Calculated properties

1. orthorhombic potassium niobate in No. 38: DFT-PBEsol (remark: doubtful) average nearest-neighbour interatomic distance 2.077 Å, longest K–X distance (X = first-shell neighbor) 2.960 Å
2. InSb3S6, 2D slab: DFT-PBEsol average nearest-neighbour interatomic distance 2.621 Å, thickness t measured between outermost atomic centres 6.356 Å, cell parameter a 3.837 Å, unit cell dimension b 6.709 Å, first-shell ⟨d⟩ at the S site 2.735 Å
3. SnSSe, 2D slab, -1.5% uniaxial strain in its plane, at right angles to a shortest lattice vector: DFT-PBE average nearest-neighbour interatomic distance 2.632 Å, thickness t measured between outermost atomic centres 3.085 Å, minimum first-shell distance around S 2.600 Å, longest S–X distance (X = first-shell neighbor) 2.626 Å, resulting in-plane strain in the transverse direction 0.399 %
4. Al2ZrO5 in Cmcm, +3.38% shear strain between [100] and [001]: DFT-r2SCAN average nearest-neighbour interatomic distance 1.882 Å, minimum first-shell distance around Zr 2.000 Å, longest Zr–X distance (X = first-shell neighbor) 2.278 Å
5. tetragonal ordered HgCaAs0.5Sb0.5 in No. 99, on the lattice of Na2Ca2AsSb: DFT-PBE average nearest-neighbour interatomic distance 2.962 Å, first-shell ⟨d⟩ at the Hg site 2.948 Å
6. orthorhombic ordered W0.5Mo0.5Ge0.5Si1.5 in No. 38, -2.25% uniaxial strain along [001], other dimensions held: DFT-PBE average nearest-neighbour interatomic distance 2.577 Å, minimum first-shell distance around W 2.589 Å, longest W–X distance (X = first-shell neighbor) 2.655 Å
7. orthorhombic NiCoB in No. 46, +1.6% biaxial strain in the (001) plane, other dimensions held: DFT-PBEsol average nearest-neighbour interatomic distance 2.116 Å, minimum first-shell distance around Co 2.111 Å, longest Co–X distance (X = first-shell neighbor) 2.716 Å
8. tetragonal ordered Sr0.5Ca0.5SnO3 in No. 123, on the lattice of SrPbSn2O6: DFT-r2SCAN average nearest-neighbour interatomic distance 2.200 Å, mean Ca-site bond distance (CN = 12) 2.865 Å